{"compound": "gaseous ReI3", "system": "name: rhenium triiodide", "method": "binary-encounter-Bethe (BEB) theory on G0W0 levels//ωB97X-D3(BJ)", "remark": "not checked against measurements", "k_iz (Maxwellian, T_e = 2 eV) [m³/s]": 1.4e-15, "k_iz (Maxwellian, T_e = 3 eV) [m³/s]": 9.3e-15, "k_iz (Maxwellian, T_e = 5 eV) [m³/s]": 5e-14, "k_iz (Maxwellian, T_e = 10 eV) [m³/s]": 2.1e-13}
{"compound": "gaseous MnOBr2", "system": "name: dibromooxomanganese", "method": "binary-encounter-Bethe (BEB) theory on G0W0 levels//ωB97X-D3(BJ)", "remark": "not checked against measurements", "k_iz (Maxwellian, T_e = 2 eV) [m³/s]": 2.9e-16, "k_iz (Maxwellian, T_e = 3 eV) [m³/s]": 2.6e-15, "k_iz (Maxwellian, T_e = 5 eV) [m³/s]": 1.8e-14, "k_iz (Maxwellian, T_e = 10 eV) [m³/s]": 9.1e-14}
{"compound": "gaseous LaH(iPr)2", "system": "name: hydridodiisopropyllanthanum", "method": "binary-encounter-Bethe (BEB) theory on G0W0 levels//ωB97X-D3(BJ)", "remark": "not checked against measurements", "k_iz (Maxwellian, T_e = 2 eV) [m³/s]": 2.2e-15, "k_iz (Maxwellian, T_e = 3 eV) [m³/s]": 1.1e-14, "k_iz (Maxwellian, T_e = 5 eV) [m³/s]": 5.3e-14, "k_iz (Maxwellian, T_e = 10 eV) [m³/s]": 2.2e-13}
{"compound": "gaseous CdBr", "system": "name: cadmium monobromide", "method": "binary-encounter-Bethe (BEB) theory on G0W0 levels//ωB97X-D3(BJ)", "remark": "not checked against measurements", "k_iz (Maxwellian, T_e = 2 eV) [m³/s]": 5.7e-16, "k_iz (Maxwellian, T_e = 3 eV) [m³/s]": 3.7e-15, "k_iz (Maxwellian, T_e = 5 eV) [m³/s]": 2e-14, "k_iz (Maxwellian, T_e = 10 eV) [m³/s]": 8.3e-14}
{"compound": "gaseous MgCp(NHtBu)", "system": "name: (tert-butylamido)(cyclopentadienyl)magnesium", "method": "binary-encounter-Bethe (BEB) theory on Hartree-Fock orbitals with an ωB97M-V threshold", "remark": "not checked against measurements", "k_iz (Maxwellian, T_e = 2 eV) [m³/s]": 1.2e-15, "k_iz (Maxwellian, T_e = 3 eV) [m³/s]": 7.5e-15, "k_iz (Maxwellian, T_e = 5 eV) [m³/s]": 4e-14, "k_iz (Maxwellian, T_e = 10 eV) [m³/s]": 1.9e-13}
{"compound": "gaseous TiF4(SMe2)", "system": "name: (dimethyl sulfide)tetrafluorotitanium", "method": "binary-encounter-Bethe (BEB) theory on G0W0 levels//ωB97X-D3(BJ)", "remark": "not checked against measurements", "k_iz (Maxwellian, T_e = 2 eV) [m³/s]": 1.7e-16, "k_iz (Maxwellian, T_e = 3 eV) [m³/s]": 1.8e-15, "k_iz (Maxwellian, T_e = 5 eV) [m³/s]": 1.5e-14, "k_iz (Maxwellian, T_e = 10 eV) [m³/s]": 9.4e-14}
{"compound": "gaseous CFCl2I", "system": "name: dichlorofluoroiodomethane", "method": "binary-encounter-Bethe (BEB) theory on G0W0 levels//ωB97X-D3(BJ)", "remark": "not checked against measurements", "k_iz (Maxwellian, T_e = 2 eV) [m³/s]": 3.7e-16, "k_iz (Maxwellian, T_e = 3 eV) [m³/s]": 3.1e-15, "k_iz (Maxwellian, T_e = 5 eV) [m³/s]": 2e-14, "k_iz (Maxwellian, T_e = 10 eV) [m³/s]": 1e-13}
{"compound": "gaseous Ti(OiPr)", "system": "name: isopropoxotitanium", "method": "binary-encounter-Bethe (BEB) theory on G0W0 levels//ωB97X-D3(BJ)", "remark": "not checked against measurements; a ground state's spin is unsure", "k_iz (Maxwellian, T_e = 2 eV) [m³/s]": 1.7e-15, "k_iz (Maxwellian, T_e = 3 eV) [m³/s]": 7.7e-15, "k_iz (Maxwellian, T_e = 5 eV) [m³/s]": 3.3e-14, "k_iz (Maxwellian, T_e = 10 eV) [m³/s]": 1.3e-13}
{"compound": "gaseous Ru(CO)3(tBu-dad)", "system": "name: tricarbonyl(1,4-di-tert-butyl-1,4-diazabutadiene)ruthenium", "method": "binary-encounter-Bethe (BEB) theory on Hartree-Fock orbitals with an ωB97M-V threshold", "remark": "not checked against measurements", "k_iz (Maxwellian, T_e = 2 eV) [m³/s]": 1.8e-15, "k_iz (Maxwellian, T_e = 3 eV) [m³/s]": 9.4e-15}
{"compound": "gaseous WO2Me2", "system": "name: dimethyldioxotungsten", "method": "binary-encounter-Bethe (BEB) theory on G0W0 levels//ωB97X-D3(BJ)", "remark": "not checked against measurements", "k_iz (Maxwellian, T_e = 2 eV) [m³/s]": 1.9e-16, "k_iz (Maxwellian, T_e = 3 eV) [m³/s]": 2e-15, "k_iz (Maxwellian, T_e = 5 eV) [m³/s]": 1.5e-14, "k_iz (Maxwellian, T_e = 10 eV) [m³/s]": 8.9e-14}
{"compound": "gaseous NbF3Cl2", "system": "name: dichlorotrifluoroniobium", "method": "binary-encounter-Bethe (BEB) theory on Hartree-Fock orbitals with an ωB97M-V threshold", "remark": "not checked against measurements", "k_iz (Maxwellian, T_e = 2 eV) [m³/s]": 5.9e-17, "k_iz (Maxwellian, T_e = 3 eV) [m³/s]": 8.2e-16}
{"compound": "gaseous AlH(OMe)", "system": "name: hydrido(methoxo)aluminium", "method": "binary-encounter-Bethe (BEB) theory on G0W0 levels//ωB97X-D3(BJ)", "remark": "not checked against measurements", "k_iz (Maxwellian, T_e = 2 eV) [m³/s]": 4.4e-16, "k_iz (Maxwellian, T_e = 3 eV) [m³/s]": 2.8e-15, "k_iz (Maxwellian, T_e = 5 eV) [m³/s]": 1.5e-14, "k_iz (Maxwellian, T_e = 10 eV) [m³/s]": 6.7e-14}
{"compound": "gaseous CH2F2", "system": "name: difluoromethane", "method": "binary-encounter-Bethe (BEB) theory on G0W0 levels//ωB97X-D3(BJ)", "remark": "not checked against measurements", "k_iz (Maxwellian, T_e = 2 eV) [m³/s]": 1.4e-17, "k_iz (Maxwellian, T_e = 3 eV) [m³/s]": 2.3e-16, "k_iz (Maxwellian, T_e = 5 eV) [m³/s]": 2.5e-15, "k_iz (Maxwellian, T_e = 10 eV) [m³/s]": 2e-14}
{"compound": "gaseous CoI(CO)", "system": "name: carbonyliodocobalt", "method": "binary-encounter-Bethe (BEB) theory on G0W0 levels//ωB97X-D3(BJ)", "remark": "not checked against measurements", "k_iz (Maxwellian, T_e = 2 eV) [m³/s]": 7e-16, "k_iz (Maxwellian, T_e = 3 eV) [m³/s]": 4.4e-15, "k_iz (Maxwellian, T_e = 5 eV) [m³/s]": 2.3e-14, "k_iz (Maxwellian, T_e = 10 eV) [m³/s]": 9.7e-14}
{"compound": "gaseous IrCl2(OH)", "system": "name: dichloro(hydroxo)iridium", "method": "binary-encounter-Bethe (BEB) theory on G0W0 levels//ωB97X-D3(BJ)", "remark": "not checked against measurements; a ground state's spin is unsure", "k_iz (Maxwellian, T_e = 2 eV) [m³/s]": 5e-16, "k_iz (Maxwellian, T_e = 3 eV) [m³/s]": 3.8e-15, "k_iz (Maxwellian, T_e = 5 eV) [m³/s]": 2.3e-14, "k_iz (Maxwellian, T_e = 10 eV) [m³/s]": 1.1e-13}
{"compound": "gaseous BHI", "system": "name: hydridoiodoboron", "method": "binary-encounter-Bethe (BEB) theory on G0W0 levels//ωB97X-D3(BJ)", "remark": "not checked against measurements", "k_iz (Maxwellian, T_e = 2 eV) [m³/s]": 4.2e-16, "k_iz (Maxwellian, T_e = 3 eV) [m³/s]": 2.9e-15, "k_iz (Maxwellian, T_e = 5 eV) [m³/s]": 1.6e-14, "k_iz (Maxwellian, T_e = 10 eV) [m³/s]": 7e-14}
{"compound": "gaseous SnEt", "system": "name: ethyltin", "method": "binary-encounter-Bethe (BEB) theory on G0W0 levels//ωB97X-D3(BJ)", "remark": "not checked against measurements", "k_iz (Maxwellian, T_e = 2 eV) [m³/s]": 1.5e-15, "k_iz (Maxwellian, T_e = 3 eV) [m³/s]": 6.9e-15, "k_iz (Maxwellian, T_e = 5 eV) [m³/s]": 2.9e-14, "k_iz (Maxwellian, T_e = 10 eV) [m³/s]": 1.1e-13}
{"compound": "gaseous SnF4(CO)", "system": "name: carbonyltetrafluorotin", "method": "binary-encounter-Bethe (BEB) theory on G0W0 levels//ωB97X-D3(BJ)", "remark": "not checked against measurements", "k_iz (Maxwellian, T_e = 2 eV) [m³/s]": 2.3e-17, "k_iz (Maxwellian, T_e = 3 eV) [m³/s]": 4.3e-16, "k_iz (Maxwellian, T_e = 5 eV) [m³/s]": 5.3e-15, "k_iz (Maxwellian, T_e = 10 eV) [m³/s]": 4.3e-14}
{"compound": "gaseous ClF3", "system": "name: chlorine trifluoride", "method": "binary-encounter-Bethe (BEB) theory on G0W0 levels//ωB97X-D3(BJ)", "remark": "not checked against measurements", "k_iz (Maxwellian, T_e = 2 eV) [m³/s]": 2.4e-17, "k_iz (Maxwellian, T_e = 3 eV) [m³/s]": 3.6e-16, "k_iz (Maxwellian, T_e = 5 eV) [m³/s]": 3.8e-15, "k_iz (Maxwellian, T_e = 10 eV) [m³/s]": 2.9e-14}
{"compound": "gaseous Zr(OMe)4(NHMe2)", "system": "name: (dimethylamine)tetramethoxozirconium", "method": "binary-encounter-Bethe (BEB) theory on Hartree-Fock orbitals with an ωB97M-V threshold", "remark": "not checked against measurements", "k_iz (Maxwellian, T_e = 2 eV) [m³/s]": 6.3e-16, "k_iz (Maxwellian, T_e = 3 eV) [m³/s]": 5e-15, "k_iz (Maxwellian, T_e = 5 eV) [m³/s]": 3.4e-14, "k_iz (Maxwellian, T_e = 10 eV) [m³/s]": 1.9e-13}
{"compound": "gaseous NiBr2", "system": "name: nickel dibromide", "method": "binary-encounter-Bethe (BEB) theory on G0W0 levels//ωB97X-D3(BJ)", "remark": "not checked against measurements", "k_iz (Maxwellian, T_e = 2 eV) [m³/s]": 3e-16, "k_iz (Maxwellian, T_e = 3 eV) [m³/s]": 2.6e-15, "k_iz (Maxwellian, T_e = 5 eV) [m³/s]": 1.7e-14, "k_iz (Maxwellian, T_e = 10 eV) [m³/s]": 8.4e-14}
{"compound": "gaseous SnMeI3", "system": "name: triiodo(methyl)tin", "method": "binary-encounter-Bethe (BEB) theory on G0W0 levels//ωB97X-D3(BJ)", "remark": "not checked against measurements", "k_iz (Maxwellian, T_e = 2 eV) [m³/s]": 1.2e-15, "k_iz (Maxwellian, T_e = 3 eV) [m³/s]": 8.8e-15, "k_iz (Maxwellian, T_e = 5 eV) [m³/s]": 4.9e-14, "k_iz (Maxwellian, T_e = 10 eV) [m³/s]": 2.1e-13}
{"compound": "gaseous NiF2", "system": "name: nickel difluoride", "method": "binary-encounter-Bethe (BEB) theory on Hartree-Fock orbitals with an ωB97M-V threshold", "remark": "not checked against measurements", "k_iz (Maxwellian, T_e = 3 eV) [m³/s]": 1.8e-16}
{"compound": "gaseous NbPhCl4", "system": "name: tetrachloro(phenyl)niobium", "method": "binary-encounter-Bethe (BEB) theory on Hartree-Fock orbitals with an ωB97M-V threshold", "remark": "not checked against measurements", "k_iz (Maxwellian, T_e = 2 eV) [m³/s]": 5.8e-16, "k_iz (Maxwellian, T_e = 3 eV) [m³/s]": 4.9e-15, "k_iz (Maxwellian, T_e = 5 eV) [m³/s]": 3.4e-14, "k_iz (Maxwellian, T_e = 10 eV) [m³/s]": 1.8e-13}